First-principles data

| formula | space group | functional | elastic modulus C33 [GPa] | elastic modulus C44 [GPa] | Poisson's ratio from the Hill-averaged bulk and shear moduli | longitudinal sound speed in the polycrystalline material [km/s] | polycrystalline shear wave velocity [km/s] | θD from the mean sound velocity [K] |
|---|---|---|---|---|---|---|---|---|
| BaSrSbBr | R3m, #160 | rev-vdW-DF2 | 29.10 | 15.58 | 0.257 | 3.071 | 1.755 | 169.7 |
| Zr2Ti4TaMoGe4 | I4mm | r²SCAN | 303.0 | 58.74 | 0.320 | 5.553 | 2.858 | 371.7 |